formula	space group	theory	result
NaGa4	I4/mmm	DFT (r2SCAN)	calculated energy gap 0.00 eV
Mg5Au6Ge (magnesium gold germanide)	Cmmm	DFT (r2SCAN)	electronic density of states N(EF) with SO coupling 0.30 per eV per atom
TiTa2B4 (titanium tantalum boride)	Immm	DFT (r2SCAN)	bulk modulus 286 GPa
K4(O2)Br3	C2/c	r2SCAN+rVV10	E_above_hull 53 meV atom⁻¹; crystal binding energy relative to isolated atoms 3.14 eV per atom; calculated density 2.68 g cm⁻³
Bi2CuIrO8 (bismuth copper iridium oxide)	Cmmm	DFT (r2SCAN)	elastic stiffness C11 321 GPa; elastic stiffness C12 7.8 GPa; elastic stiffness C13 157 GPa; elastic stiffness C22 271 GPa; elastic stiffness C23 65.7 GPa; elastic stiffness C33 295 GPa
intermetallic LaMn4Sn6	I-42m	DFT (r2SCAN)	bulk modulus 46 GPa
Ca3Y3Si4 (calcium yttrium silicide)	Amm2	DFT (r2SCAN)	mean imaginary part of the interband dielectric function from 800 to 2500 nm 15
CaLa2Cu2O6 (calcium lanthanum copper oxide)	I4/mmm	DFT (r2SCAN)	elastic stiffness C11 298 GPa; elastic stiffness C12 96.8 GPa; elastic stiffness C13 78.7 GPa; elastic stiffness C33 239 GPa; elastic stiffness C44 54.0 GPa; elastic stiffness C66 86.4 GPa
NaNbS2	P63/mmc	r2SCAN + SOC	valence-band spin splitting 0.00 meV; coefficient α of the SOC-induced valence-band spin splitting 0.00 eV Å; energy separation of the spin-split conduction bands 0.00 meV; conduction band spin splitting parameter αc 0.00 eV Å
La2GaSi (lanthanum gallium silicide)	P21/m	DFT (r2SCAN)	elastic stiffness C44 57.8 GPa; elastic stiffness C55 34.1 GPa; elastic stiffness C66 32.9 GPa; elastic stiffness C15 -1.2 GPa; elastic stiffness C25 2.3 GPa; elastic stiffness C35 -2.5 GPa
PtTe2 (platinum telluride)	P63mc	r2SCAN+rVV10	absorption cross section per unit volume of a small sphere in water from 400 to 700 nm 13 μm²/μm³; absorption cross section per unit volume of a small sphere in water from 700 to 1350 nm 4.0 μm²/μm³
CH2ClHgN5	P21/c	hybrid DFT (HSE06)	calculated minimum direct energy gap 4.02 eV; calculated band gap in the presence of spin-orbit coupling 3.97 eV; calculated minimum direct band gap with spin-orbit coupling 4.02 eV